First-principles data

With DFT-r2SCAN, we obtain for Y8Pd2Zn intermetallic (C2/m) a mean Y Bader volume of 22.2 Å3, a mean Pd Bader volume of 39.4 Å3 and a mean Zn Bader volume of 40.6 Å3. Calculations on CuZnS2 (R3m) with DFT-r2SCAN yield a mean Cu Bader volume of 13.1 Å3, a mean Zn Bader volume of 12.7 Å3 and a mean S Bader volume of 23.9 Å3. Calculations on Ba12Ag6In intermetallic (Im-3) with DFT-r2SCAN yield a mean Ba Bader volume of 39.0 Å3, a mean Ag Bader volume of 41.5 Å3 and a mean In Bader volume of 71.3 Å3. With r2SCAN+rVV10, we obtain for ZrTeS4 (Pmn21) a mean Zr Bader volume of 12.6 Å3, a mean Te Bader volume of 18.9 Å3 and a mean S Bader volume of 28.2 Å3. With r2SCAN+rVV10, we obtain for the calcium cerium thorium arsenide Ca3Ce2ThAs6 (C2/m) a mean Ca Bader volume of 14.4 Å3, a mean Ce Bader volume of 20.4 Å3, a mean Th Bader volume of 22.9 Å3 and a mean As Bader volume of 35.4 Å3. Calculations on the nickel gallium boride Ni7GaB2 (I4/mmm) with DFT-r2SCAN yield a mean Ni Bader volume of 10.6 Å3, a mean Ga Bader volume of 10.8 Å3 and a mean B Bader volume of 7.6 Å3. Calculations on Ni5AuZn4 intermetallic (P4/mmm) with DFT-r2SCAN yield a mean Ni Bader volume of 11.7 Å3, a mean Au Bader volume of 17.4 Å3 and a mean Zn Bader volume of 11.1 Å3. Calculations on ordered PdIn0.5Al0.5 (P4/mmm) with DFT-r2SCAN yield a mean Pd Bader volume of 20.1 Å3, a mean In Bader volume of 16.9 Å3 and a mean Al Bader volume of 6.3 Å3. With DFT-r2SCAN, we obtain for Mg2CuSn intermetallic (P21/m) a mean Mg Bader volume of 7.2 Å3, a mean Cu Bader volume of 27.1 Å3 and a mean Sn Bader volume of 36.7 Å3. With DFT-r2SCAN, we obtain for MoZn3 intermetallic (P63/mmc) a mean Mo Bader volume of 16.4 Å3 and a mean Zn Bader volume of 13.2 Å3. With DFT-r2SCAN, we obtain for the calcium palladium gallium germanide Ca2Pd4Ga3Ge (P-4m2) a mean Ca Bader volume of 14.0 Å3, a mean Pd Bader volume of 22.7 Å3, a mean Ga Bader volume of 16.7 Å3 and a mean Ge Bader volume of 18.9 Å3. With DFT-r2SCAN, we obtain for La5In2 intermetallic (C2/c) a mean La Bader volume of 31.3 Å3 and a mean In Bader volume of 39.1 Å3. With r2SCAN+U, we obtain for K2UB2O6 (R-3m) a mean K Bader volume of 18.8 Å3, a mean U Bader volume of 17.2 Å3, a mean B Bader volume of 1.7 Å3 and a mean O Bader volume of 16.4 Å3. With DFT-r2SCAN, we obtain for Y2Pd2Ga3 intermetallic (C2/m) a mean Y Bader volume of 15.9 Å3, a mean Pd Bader volume of 22.5 Å3 and a mean Ga Bader volume of 18.6 Å3. With DFT-r2SCAN, we obtain for TaFe2Pd8 (C2/m) a mean Ta Bader volume of 12.7 Å3, a mean Fe Bader volume of 10.9 Å3 and a mean Pd Bader volume of 15.9 Å3. With DFT-r2SCAN, we obtain for the rhodium telluride Rh3Te2 (P21/m) a mean Rh Bader volume of 16.9 Å3 and a mean Te Bader volume of 24.8 Å3. Calculations on La4MgFe intermetallic (Immm) with DFT-r2SCAN yield a mean La Bader volume of 32.7 Å3, a mean Mg Bader volume of 35.3 Å3 and a mean Fe Bader volume of 22.6 Å3. Calculations on the calcium platinum copper germanide Ca2Pt4CuGe3 (P-4m2) with DFT-r2SCAN yield a mean Ca Bader volume of 13.3 Å3, a mean Pt Bader volume of 23.6 Å3, a mean Cu Bader volume of 13.3 Å3 and a mean Ge Bader volume of 16.0 Å3. Calculations on YIrCu intermetallic (Imma) with DFT-r2SCAN yield a mean Y Bader volume of 14.4 Å3, a mean Ir Bader volume of 22.6 Å3 and a mean Cu Bader volume of 13.9 Å3. With DFT-r2SCAN, we obtain for LaPd2Si (Pnma) a mean La Bader volume of 20.6 Å3, a mean Pd Bader volume of 20.1 Å3 and a mean Si Bader volume of 16.0 Å3. With DFT-r2SCAN, we obtain for the nickel aluminum silicide Ni8Al2Si (C2/m) a mean Ni Bader volume of 12.3 Å3, a mean Al Bader volume of 5.2 Å3 and a mean Si Bader volume of 11.1 Å3. With DFT-r2SCAN, we obtain for Gd2Ru2O7 (Fd-3m) a mean Gd Bader volume of 13.9 Å3, a mean Ru Bader volume of 11.1 Å3 and a mean O Bader volume of 12.0 Å3. Calculations on Pt6Cu5 intermetallic (P1) with DFT-r2SCAN yield a mean Pt Bader volume of 16.3 Å3 and a mean Cu Bader volume of 10.7 Å3. With r2SCAN+rVV10, we obtain for the calcium lanthanum copper telluride CaLaCuTe3 (Cmcm) a mean Ca Bader volume of 15.6 Å3, a mean La Bader volume of 22.7 Å3, a mean Cu Bader volume of 16.7 Å3 and a mean Te Bader volume of 42.1 Å3.